SrCu2S2 in I41/amd was studied in r2SCAN meta-GGA, where its energy of formation equals -1.08 eV per atom.
Within r2SCAN meta-GGA, Ag3OsCl2F6 in C2/m is found to have an energy of formation of -1.45 eV per atom.
Within r2SCAN meta-GGA, rhombohedral NaS₆Ti₃ in R3̄ is found to have an energy of formation of -1.58 eV per atom.
Within r2SCAN meta-GGA, tetragonal GeLaMg₂Si in I4mm is found to have an energy of formation of -0.56 eV per atom.
tetragonal Ag₅SnZn₄ in P4/mmm was studied in r2SCAN meta-GGA, where its energy of formation equals 0.02 eV per atom.
orthorhombic ClCrCsO₃ in Pnma was studied in r2SCAN meta-GGA, where its energy of formation equals -1.91 eV per atom.
CoSbSe3 in Pnma was studied in r2SCAN+rVV10, where its energy of formation equals -0.30 eV per atom.
tetragonal Bi₂O₂Sr₅ in P4/mmm was studied in r2SCAN+rVV10, where its energy of formation equals -1.97 eV per atom.
Within r2SCAN+rVV10, orthorhombic BiCu₂Rb₄Sb in Amm2 is found to have an energy of formation of -0.33 eV per atom.
Within r2SCAN+U, Na2PuBr5 in Cmcm is found to have an energy of formation of -1.85 eV per atom.
tetragonal GeRu₅Si₄ in P4/mmm was studied in r2SCAN meta-GGA, where its energy of formation equals -0.56 eV per atom.
monoclinic GaO₄PdZn in C2/m was studied in r2SCAN meta-GGA, where its energy of formation equals -1.36 eV per atom.
monoclinic Cl₆InPuTl in Pc was studied in r2SCAN+U, where its energy of formation equals -1.64 eV per atom.
monoclinic Cl₅Cs₂FU in Cm was studied in r2SCAN+U, where its energy of formation equals -2.50 eV per atom.
Au14InSn in P4/mmm was studied in r2SCAN meta-GGA, where its energy of formation equals -0.02 eV per atom.
Within r2SCAN meta-GGA, monoclinic AgAsO₅Ti in C2/c is found to have an energy of formation of -1.88 eV per atom.